DFT results

Within rMS-RPBEl, CaPbTe2 [R-3m, No. 166] is found to have a formation energy from the elements of -1.01 eV per atom. Within vdW-DF, MoVP [P-62m] (remark: doubtful: it includes the strain energy of another functional's geometry) is found to have a formation energy from the elements of -0.40 eV per atom. Within MACE-MPA-0 (machine-learned potential), Ca2RhAl3 [R-3m] is found to have a formation energy from the elements of -0.51 eV per atom. Within r2SCAN, Ga4AlP3As2 [R3m, No. 160] is found to have a formation energy from the elements of -0.53 eV per atom. Within LDA, Ga3Al2AsBi4 [Imm2, No. 44] (remark: doubtful: it includes the strain energy of another functional's geometry) is found to have a formation energy from the elements of 0.03 eV per atom. Zn3Ga3Si2TaO14 [P321, No. 150] was studied in SevenNet-0 (machine-learned potential), where its formation energy from the elements equals -2.07 eV per atom. Within rVV10, Zr2PtS6 [P-3m1, No. 164] is found to have a formation energy from the elements of -1.29 eV per atom. Within PBEsol, In3AlN4 [Pm, No. 6] is found to have a formation energy from the elements of -0.32 eV per atom. Within N12, Ti2BC [Amm2, No. 38] is found to have a formation energy from the elements of -0.85 eV per atom. PtRuNi2Si2 [P4mm, No. 99] was studied in RPA@r2SCAN, where its formation energy from the elements equals -0.47 eV per atom. Zr3RhGa3Ge2 [P-62m, No. 189] was studied in optB88-vdW (remark: doubtful: it includes the strain energy of another functional's geometry), where its formation energy from the elements equals -0.55 eV per atom. RbKAuP [P21/m, No. 11] was studied in r2SCAN+D4 (remark: doubtful: it includes the strain energy of another functional's geometry), where its formation energy from the elements equals -0.55 eV per atom. Within PET-OMat-S (machine-learned potential), Co4CuAgAl4 [Pm, No. 6] is found to have a formation energy from the elements of -0.09 eV per atom. Within r2SCAN, SbSe5 [P2/m] is found to have a formation energy from the elements of 0.01 eV per atom. Sn3TaC [Pm-3m] was studied in HSE06, where its formation energy from the elements equals 1.34 eV per atom. Li2RaPbSe4 [I-42m, No. 121] was studied in rVV10, where its formation energy from the elements equals -1.04 eV per atom. Within SevenNet-0 (machine-learned potential), Sr2Cd2In6O12Te [Fmm2, No. 42] is found to have a formation energy from the elements of -1.56 eV per atom. SrCaSi [P42/mmc, No. 131] was studied in PET-OMat-S (machine-learned potential), where its formation energy from the elements equals -0.37 eV per atom. Within SevenNet-l3i5 (machine-learned potential), CdGa2O4 (cadmium gallate) [P-42m, No. 111] is found to have a formation energy from the elements of -1.57 eV per atom. Measurements on CdGa2O4 (cubic) find a formation enthalpy of -1355.6 kJ/mol (298 K). Hg2SnGeP4 [I-4] was studied in LAK (remark: doubtful: it includes the strain energy of another functional's geometry), where its formation energy from the elements equals 0.12 eV per atom. Sn2CN4 [Aea2, No. 41] was studied in HSE06 (remark: doubtful: it includes the strain energy of another functional's geometry), where its formation energy from the elements equals 0.34 eV per atom. Within optB88-vdW, La3YIn4S12 [Pm, No. 6] (remark: doubtful: it includes the strain energy of another functional's geometry) is found to have a formation energy from the elements of -1.55 eV per atom. Cs2MgI4 [I4/mmm, No. 139] was studied in PET-MAD-S 1.6 (machine-learned potential), where its formation energy from the elements equals -1.70 eV per atom. Within LDA, Cs2RbMg3H9 [R-3m, No. 166] is found to have a formation energy from the elements of -0.39 eV per atom.